Simulation summary

HSE06 on r2SCAN geometries run on amorphous 1:1:2 indium-gallium-zinc oxide, O atom (neighbours Ga at 1.87 Å (which has 4 O), In at 2.06 Å (5 O), In at 2.18 Å (4 O); 2.77 Å from the defect) at an O vacancy (charge +1; the missing O was bonded to 3 In and 1 Zn; nearest metals In at 2.0 Å, Zn at 2.0 Å, In at 2.4 Å, In at 2.8 Å and Zn at 3.7 Å) (remark: a learned potential made the glass; this form is never the stable one in HSE06) finished: s contribution to the local spin moment in the PAW sphere = 0.013 electrons, np↑ − np↓ within the atomic PAW sphere = 0.061 electrons
HSE06 ΔSCF on r2SCAN+rVV10 geometries run on H–Si(100)(2×1) with one Si–H bond per dimer atom, C atom (in C13H17HfO; bonded to H, 2 C and Hf; one of 8 alike) of the adsorbed product of the step Si-H* + Hf(MeCp)2Me(OMe) → Si-Hf(MeCp)2(OMe)* + CH4, coverage 0.85 × 10¹⁴ cm⁻² (remark: not checked against measurements; the product may have lower forms) finished: core-level C 1s binding-energy shift (relative to C bonded to H, 2 C and Hf in gaseous Hf(MeCp)2Me(OMe), 1.42, 1.42 and 2.50 Å from its heavy neighbours) = -0.25 eV
rev-vdW-DF2 run on Hf(HN(CH3)2)(N(CH3)2)2(NH2) adsorbed on Hf/N-terminated HfN(100) (remark: the program warned about an electronic state) finished: net QTAIM charge on the adsorbate = -0.39 e, ΔWF on adsorption, 1.54 nm² per adsorbate = -0.84 eV, highest-frequency harmonic mode of the adsorbate = 3400 1/cm
harmonic transition-state theory on optB88-vdW//rev-vdW-DF2 run on the reaction MoO2(CH3)I* → MoO2I* + CH3* on Mo(110) (remark: the same calculation in rev-vdW-DF2 missed its lab check on barriers; a bond is so stretched that an adsorbate may be little more than its pieces; the barrier may be too low, as DFT didn't follow the whole path) finished: lg(k_rev/s⁻¹) at 300 °C, site-normalised, unit coverages = 5.1
ωB97M-V//ωB97X-D3(BJ) run on gaseous Ru(NH3), name: ammineruthenium (remark: not checked against measurements) finished: vertical detachment energy of the anion (weakly bound fragments) = 1.12 eV
DD-r2SCAN run on alpha-quartz SiO2 (P3221), B on Si's site next to a vacancy of O, net spin 0 μB at charge +1 and 1 μB at charge 0, in a metastable form at charge 0 (remark: one vibration describes it poorly; from an extrapolated curve; such values missed their lab check) finished: Huang–Rhys factor in charge state 0, starting from the geometry of charge state +1 = 220
scalar-relativistic Hartree-Fock run on isolated neutral W–Ir diatomic system, lowest electronic state found, relative to the separated-atom limit (remark: not checked against measurements; lacks spin-orbit coupling, which matters here) finished: interaction potential at an internuclear distance of 1.1 Å = 175.6 eV, interaction potential at an internuclear distance of 1.2 Å = 107.7 eV, interaction potential at an internuclear distance of 1.3 Å = 65.80 eV, interaction potential at an internuclear distance of 1.4 Å = 39.93 eV, interaction potential at an internuclear distance of 1.5 Å = 24.10 eV, interaction potential at an internuclear distance of 1.6 Å = 14.47 eV
r2SCAN on r2SCAN+rVV10 geometries run on slab model of the orthorhombic Pca21 ZrO2 (111) surface (free-standing, 3 cation layers), c-axis polarization, substitution of 2 F for one O on both sides of the slab (4 per side, cell area 46 Å²) (remark: not checked against measurements; it may have no barrier to the lower form; only metastable) finished: difference in vacuum energy level, positively poled face minus negatively poled face = -0.52 eV
r2SCAN+rVV10 run on a free-standing (101) film of 2 cation layers cut from tetragonal (P42/nmc) HfO2, indexed on a 3.6 × 3.6 × 5.2 Å cell, in-plane lattice relaxed, with areas as cut, bare (remark: not checked against measurements; the film left that phase as it relaxed, and what it became depends on the search) finished: mean cation–anion bond length in cation layer 1 (numbered from the surface, average of the two faces) = 2.140 Å
LAK on r2SCAN geometries run on 4H-SiC (P63mc) with Ga on 2.78% of the C sites (1.3×10²¹ cm⁻³), periodic array of neutral dopants, site beside 4 Si (hexagonal), at the undoped r2SCAN lattice, site symmetry 3m, no spin-orbit coupling (remark: not checked against measurements; another form is close in energy, and other methods may prefer it; the valence band edge is ill-defined) finished: computed mean energy of the majority-spin Ga p level in the gap (above the valence band edge) = 0.74 eV, computed bottom of the majority-spin Ga p level in the gap (above the valence band edge) = 0.14 eV, computed top of the majority-spin Ga p level in the gap (above the valence band edge) = 1.28 eV, filling fraction of the majority-spin Ga p impurity level within the gap = 100 %, share on Ga of the majority-spin Ga p level in the gap = 31 %
r2SCAN with semicore states run on amorphous InGaZnO4, In atom (bonded to 6 O at 2.07 to 2.32 Å), pristine structure from quench run 4 (remark: such values missed their lab check, which had only other elements; a learned potential made the glass) finished: ¹¹⁵In quadrupolar coupling constant C_Q = -215 MHz
r2SCAN+rVV10 run on Cl-terminated Si(001)-(2×1), neutral Te atom on Si's site, in-plane supercell area 2.36 nm² (remark: includes a rearrangement of the surface) finished: mean Te–host bond length with Te in the top atomic layer = 2.61 Å, mean length of the Te atom's bonds to the host (in the third atomic layer (under a dimer row)) = 2.58 Å
RPBE//rev-vdW-DF2 run on TaBr5* → TaBr4* + Br* on the Al-terminated Al3Ta(110) surface (remark: this method puts whole depositions too far uphill) finished: reaction energy with each species adsorbed separately = -1.19 eV
DFT-PBEsol run on Ag diffusion along the Σ7 (321)[-111] symmetric tilt grain boundary in fcc Au (remark: the same calculation in r2SCAN missed its lab check) finished: Ag_Au–V_Au pair migration barrier along [-111] = 0.58 eV, Ag_Au–V_Au pair migration barrier along [1-45] = 0.66 eV
DFT-r2SCAN run on amorphous 4:2:3 indium-gallium-zinc oxide, O atom (bonded to 3 In and 1 Zn; 3.85 Å from the defect) at interstitial H (charge +1; as a hydroxyl; nearest metals Zn at 2.3 Å, In at 2.6 Å, In at 2.6 Å, Zn at 2.6 Å and In at 3.0 Å) (remark: such values missed their lab check; a learned potential made the glass; the structure isn't a minimum in HSE06; includes a lasting rearrangement of the glass) finished: C_Q (e²qQ/h) of ¹⁷O = -2.11 MHz, EFG asymmetry parameter η = 0.61
DFT-r2SCAN run on amorphous In-Ga mixed oxide with a molar In-to-Ga ratio of 1:1, Ga atom (bonded to 4 O; 3.94 Å from the defect) at an O vacancy holding one H (charge -1; as H on metal; the missing O was bonded to 1 In and 2 Ga; nearest metals Ga at 1.9 Å, Ga at 2.1 Å, In at 2.2 Å, In at 3.5 Å and Ga at 3.7 Å) (remark: not checked against measurements; a learned potential made the glass; metals trap two of the electrons, and in HSE06 such forms are almost never as stable as charge +1; without the cell's charged background, about 0.2 eV higher per unit of positive charge; with the core hole its sign may differ) finished: Ga 1s binding energy shift without final-state effects, relative to the Ga average in the defect-free film = 0.03 eV, change in the atom's initial-state Ga 1s binding energy on introducing the defect = -0.01 eV
r2SCAN+rVV10 run on P42/nmc tetragonal Hf0.5Zr0.5O2, Ni on 9.38% of cation sites, compensating O vacancies on 4.69% of O sites, relaxed lattice parameters and positions (zero stress), one Zr15Hf14Ni3O61 SQS, no configurational averaging (remark: the tetragonal cell is distorted, and is tetragonal only on average) finished: average Bader charge per Ni atom = 1.32 e, average Bader charge per Hf atom = 2.72 e, average Bader charge per Zr atom = 2.68 e, average Bader charge per O atom = -1.35 e
DFT (LDA) run on AlN (wurtzite), Sc content 20.8% of cation sites, relaxed lattice parameters and positions (zero stress), one Al38Sc10N48 SQS, no configurational averaging finished: unit-cell dimension a = 3.180 Å, c lattice parameter = 4.957 Å
r2SCAN + Landauer transport run on interstitial N solute at the symmetric Σ5 (210) grain boundary with tilt axis [001] in CsCl-structure NiAl, 1.36 solute atoms/nm² (remark: this method missed its lab check on pure metals' clean boundaries; may not be converged) finished: RA_doped − RA_clean = 0.101 fΩ m², specific resistance = 0.918 fΩ m², electron reflection coefficient R (mean) = 48.3 %, area-normalised Landauer conductance, G/A = 0.5259 ×10¹⁵ S/m²
optB88-vdW on rev-vdW-DF2 geometries run on clean Ru(0001) single-crystal surface, ordered monolayer of the thiol C8H18S (R-SH → RS* + ½ H2, R = octyl) (remark: not checked against measurements; a small difference, which magnifies errors) finished: grafting energy per additional molecule between grafting densities of 3.97 and 4.54 nm⁻² (negative = favourable) = -3.1 eV, grafting energy per additional molecule between grafting densities of 4.54 and 5.29 nm⁻² (negative = favourable) = -2.3 eV
ωB97M-V//ωB97X-D3(BJ) run on gaseous InO2, name: indium dioxide finished: energy of the optimised anion relative to the vertically formed anion = -0.15 eV
RPBE on r2SCAN geometries run on bare W(100), one impact of a neutral 25 eV He atom, incident along the normal, on a line that passes 1.29 Å from W at the top and 1.64 Å from W at the top, slab at 0 K, at the moment of the greatest force on the projectile (remark: not checked against measurements; one trajectory, not a mean) finished: PE vs. resting slab + distant projectile = 18.58 eV
ωB97X-D3(BJ) run on gaseous POF2⁻, singlet, anion of: difluorooxophosphorus finished: Hirshfeld charge on P = 0.05 e, Hirshfeld charge on O = -0.53 e, Hirshfeld charge q(F) per atom = -0.26 e
r2SCAN-D4//ωB97X-D3(BJ) run on the gas-phase oxidative addition Ni(PF3)3 + NH3 → NiH(NH2)(PF3)3 (remark: the same calculation in ωB97M-V missed its lab check on transition metals' reaction enthalpies; a species has a lower, rearranged form; a species is a high-lying triplet, not what would really form) finished: enthalpy change from reactants to products at 298 K = 168.4 kJ mol⁻¹